With harmonic transition-state theory on r2SCAN+rVV10//rev-vdW-DF2, we obtain for the reaction Ir(Cp)* + O* → Ir(cyclo[CCHCHCHCH])* + OH* on Ir(211) (remark: the same calculation in rev-vdW-DF2 missed its lab check on barriers; an adsorbate's ring lies on the surface, and has nearly left its metal) a log10 of the backward rate constant in site⁻¹ s⁻¹ at 300 °C and unit coverages of 3.8.